Simulation summary

When SiH2CH3 adsorbed on Ni-terminated δ-Ni2Si(100) (axes b < a < c) precovered with 7.6 CH3 per nm² (1.05 nm² cell) is calculated with r2SCAN+rVV10//rev-vdW-DF2 (remark: the same calculation in rev-vdW-DF2 missed its lab check on clean surfaces; the surface itself rearranges; the layer rearranges into a higher form than its reference, and a lower one may exist; the search may have missed a lower arrangement of the layer), the formation energy w.r.t. CH4(g) + SiH4(g) + H2(g) is 0.23 eV and the change in E_ads with respect to the pristine surface (positive = less strongly bound) is 2.28 eV.
When extra H atom at an interstitial site near the amorphous La2O3/amorphous SiO2 interface (2.8 Å deep in the a-La2O3 layer measured from interface 1, with bonds to 1 La and 1 O when charged +1, and to 4 La when charged -1) is calculated with TASK (remark: one site in one model; the H stays a proton, with its electrons on the stack's own atoms; not converged with the cell's size; its depth differs with its charge; the same calculation in HSE06 missed its lab check), the effective correlation energy U_eff at charge state 0 is -2.51 eV.
When the aqueous cleavage of the Si-O bond of Si(NH2)(OH)2-OSiH3 (a cluster model of silicon oxynitride) by water (helped by NH3) (3 further explicit waters, etchant at 1 mol/L, an alternative to the lowest path found, associative path) is calculated with PBE0-D3(BJ)/SMD//B3LYP-D4 (remark: this method missed its lab check), the maximum Gibbs energy rise from the reactants or any minimum to a later transition state at 25 °C is 55.8 kJ mol⁻¹.
When the reaction Zr(CH3)2Cp2* → Zr(cyclo[CCHCHCHCH])(CH3)2(Cp)* + H* on Al-terminated D023-ZrAl3(110) is calculated with harmonic transition-state theory on optB88-vdW//rev-vdW-DF2 (remark: the same calculation in rev-vdW-DF2 missed its lab check on barriers), the log10 of the rate constant of the forward reaction in s⁻¹ at 200 °C is 5.7, the log10 of the rate constant of the forward reaction in s⁻¹ at 300 °C is 6.9, the log10 of the rate constant of the forward reaction in s⁻¹ at 400 °C is 7.7, the 300 °C reverse rate constant per site at unit coverages, log10(k/s⁻¹) is 1.5 and the log10 of the reaction probability per gas-surface collision at 300 °C is -4.6.